{"formula": "2H beta-GaSe", "case": "electron carriers", "xc": "HSE06 with spin–orbit coupling", "Seebeck coefficient at 900 K and a carrier concentration of 1e+21 cm⁻³ [μV/K]": -128}
{"formula": "orthorhombic Si2Te", "sg": "Cmcm", "case": "valence-band holes", "xc": "HSE06 with spin–orbit coupling", "Seebeck coefficient at 900 K and a carrier concentration of 1e+19 cm⁻³ [μV/K]": -3}
{"formula": "orthorhombic AuTe2I", "sg": "Pmma", "case": "electron carriers", "xc": "r2SCAN with spin–orbit coupling", "remark": "The undoped crystal's own electrons and holes change the coefficient by 10 μV/K or more up to 10²⁰ per cm³ at 300 K, up to 10²¹ at 600 K and up to 10²¹ at 900 K, and the second set's often at heavier doping and lower temperature too. Those values, of which some even have their sign reversed, hang on the overlap, and on giving electrons and holes the same relaxation time. r2SCAN can close a real gap. HSE06 gives these bands no gap", "Seebeck coefficient at 900 K and a carrier concentration of 1e+20 cm⁻³ [μV/K]": -1}
{"formula": "trigonal Sb4SiTe7", "sg": "P-3m1", "case": "electron carriers", "xc": "HSE06 with spin–orbit coupling", "Seebeck coefficient at 900 K and a carrier concentration of 1e+18 cm⁻³ [μV/K]": 54, "Seebeck coefficient at 900 K and a carrier concentration of 1e+19 cm⁻³ [μV/K]": -22, "Seebeck coefficient at 900 K and a carrier concentration of 1e+20 cm⁻³ [μV/K]": -172}
{"formula": "tetragonal Sr5Sn3", "sg": "I4/mcm", "case": "valence-band holes", "xc": "r2SCAN with spin–orbit coupling", "remark": "The undoped crystal's own electrons and holes change the coefficient by 10 μV/K or more up to 10²¹ per cm³ at 300 K, up to 10²¹ at 600 K and up to 10²¹ at 900 K, and the second set's often at heavier doping and lower temperature too. Those values, of which some even have their sign reversed, hang on the overlap, and on giving electrons and holes the same relaxation time. r2SCAN can close a real gap. HSE06 gives these bands no gap", "Seebeck coefficient at 900 K and a carrier concentration of 1e+21 cm⁻³ [μV/K]": 11}
{"formula": "trigonal Sr5Nb4O15", "sg": "P-3c1", "case": "electron carriers", "xc": "r2SCAN with spin–orbit coupling", "Seebeck coefficient at 900 K and a carrier concentration of 1e+18 cm⁻³ [μV/K]": -798, "Seebeck coefficient at 900 K and a carrier concentration of 1e+19 cm⁻³ [μV/K]": -599, "Seebeck coefficient at 900 K and a carrier concentration of 1e+20 cm⁻³ [μV/K]": -402, "Seebeck coefficient at 900 K and a carrier concentration of 1e+21 cm⁻³ [μV/K]": -209}
{"formula": "19H-SiC", "sg": "P3m1", "case": "valence-band holes", "xc": "r2SCAN with spin–orbit coupling", "Seebeck coefficient at 900 K and a carrier concentration of 1e+18 cm⁻³ [μV/K]": 749, "Seebeck coefficient at 900 K and a carrier concentration of 1e+19 cm⁻³ [μV/K]": 551, "Seebeck coefficient at 900 K and a carrier concentration of 1e+20 cm⁻³ [μV/K]": 353}
{"formula": "cubic LaAu3Sc4O12", "sg": "Im-3", "case": "valence-band holes", "xc": "HSE06 with spin–orbit coupling", "Seebeck coefficient at 900 K and a carrier concentration of 1e+18 cm⁻³ [μV/K]": 829, "Seebeck coefficient at 900 K and a carrier concentration of 1e+19 cm⁻³ [μV/K]": 631, "Seebeck coefficient at 900 K and a carrier concentration of 1e+20 cm⁻³ [μV/K]": 432, "Seebeck coefficient at 900 K and a carrier concentration of 1e+21 cm⁻³ [μV/K]": 233}